According to r2SCAN, Y2Au4InAl3 (space group P-4m2) has an atomic volume of 20.3 A^3/atom.

According to HSE06, RbMnTiS3 (space group P-1) has a computed bandgap energy of 1.71 eV.

According to r2SCAN, Rh5Be7 (space group Immm) has an ω_p of 5.10 eV, an rms Fermi velocity ⟨v_F²⟩^(1/2) of 6.69 ×10⁵ m/s, a ρ_0λ product of 13.6 ×10⁻¹⁶ Ω m², a lowest plasma frequency ω_p of 4.58 eV, a ħω_p (max) of 5.92 eV and a ρ_0λ along the best axis of 11.4 ×10⁻¹⁶ Ω m².

According to HSE06, WF6 (space group Pnma) has a computed direct band gap of 6.99 eV, a computed band gap including spin-orbit coupling of 6.87 eV and a computed E_g^dir (with SOC) of 6.87 eV.

At the r2SCAN level, Ca2Mg5Ag4 (space group Fmmm) shows an average volume of calcium atoms by Bader partitioning of 16.9 Å³, an average volume of magnesium atoms by Bader partitioning of 10.9 Å³ and an average volume of silver atoms by Bader partitioning of 42.6 Å³.

According to r²SCAN+U+rVV10, Fe2PtI8 (space group C2/m) has an atomic volume of 38.7 A^3/atom.

At the r2SCAN level, LiInP2O7 (space group P21) shows a 5s orbital population per In atom (occupied states) of 0.5, a centroid of the occupied In 5s PDOS (E_VBM = 0) of -6.14 eV, a 5p orbital population per In atom (occupied states) of 0.7, a centroid of the occupied In 5p PDOS (E_VBM = 0) of -4.52 eV, a 3p orbital population per P atom (occupied states) of 1.1 and a centroid of the occupied P 3p PDOS (E_VBM = 0) of -5.01 eV.

At the r2SCAN level, La2Co2Si2C (space group C2/m) shows a modulus of elasticity in shear of 54.3 GPa, an E-modulus of 137 GPa, a Poisson's ratio ν of 0.26, a mass density of 6.21 g/cm³, an incompressibility K of 92.1 GPa and an A_U of 1.2.

According to r²SCAN+rVV10 shifted to the HSE06 gap, K3NpCl6 (space group P21/c) has a photon energy hν at the 1 per micron onset of direct absorption of 5.03 eV, a computed absorption onset relative to the band gap of 1.22 eV, a photon energy hν at the 10 per micron onset of direct absorption of 5.09 eV, a direct absorption coefficient at 589 nm of 0.00 per μm and a maximum theoretical PV efficiency for a 0.5-micrometer-thick absorber (direct absorption only) of 0.0 %.

At the r2SCAN level, LuNiBC (space group P4/nmm) shows a main component V_zz of the EFG tensor at Lu of 9.10 ×10²¹ V/m², an EFG asymmetry parameter η at the Lu site of 0.00, an absolute value of the nuclear quadrupole coupling constant of lutetium of 768 MHz, a maximum lutetium nuclear quadrupole resonance (NQR) frequency of 165 MHz, a main component V_zz of the EFG tensor at Ni of 4.21 ×10²¹ V/m² and an EFG asymmetry parameter η at the Ni site of 0.00.

At the r²SCAN+rVV10 level, Mg3In2S6 (space group R3) shows a bulk modulus B_0 of 39 GPa.

According to r2SCAN, Zn3SnF8 (space group Cm) has a 3d orbital population per Zn atom (occupied states) of 10, a centroid of the occupied Zn 3d PDOS (E_VBM = 0) of -3.92 eV, a 5s orbital population per Sn atom (occupied states) of 1.7, a centroid of the occupied Sn 5s PDOS (E_VBM = 0) of -2.81 eV, a 5p orbital population per Sn atom (occupied states) of 0.8 and a centroid of the occupied Sn 5p PDOS (E_VBM = 0) of -3.26 eV.